* HfO2 (space group Pca21), Sc on Hf's site next to Si on Hf's site, charge -2, spin 1/2, about C1 symmetry, nucleus: O with 1 Si at 1.70 Å and 2 Hf at 2.09 to 2.24 Å, 1.7 Å from the atom with the most spin: r2SCAN on HSE06 geometries (remark: the electron may be partly the host's own; the sign means little, as η is near 1) oxygen-17 quadrupole coupling constant (QCC) -3.49 MHz